Calculated properties

Formula; System; Method; Remark; Transition level below conduction band (+1/-1) [eV]
F_O defect in amorphous InGaZnO4 with a low mass density of 5.53 g cm⁻³; first coordination shell of the O site before defect formation: Zn 2.07 Å, In 2.09 Å, In 2.15 Å, Zn 2.17 Å; HSE06; "a learned potential made the glass; not checked against measurements; one site in one model; includes a lasting rearrangement of the glass"; -0.55